Simulation summary

At the HSE06 + spin-orbit coupling level, Hg0.5Cd0.5Se0.6875Te0.3125/InGaAs (In fraction 0.875) on a (110) InAs0.9375Sb0.0625 substrate shows a calculated bandgap of the second layer of 0.165 eV. At the HSE06 + spin-orbit coupling level, InAlN (In fraction 0.25)/GaN on a (10−10) GaN substrate shows a calculated bandgap of the second layer of 3.222 eV.